Simulation summary

KTl2BS3 (P21/m) by an optimally tuned hybrid with spin-orbit coupling => theoretical electronic band gap 2.01 eV
C5H3NI2 (Fmm2, #42) by hybrid DFT (HSE06) => theoretical electronic band gap 3.87 eV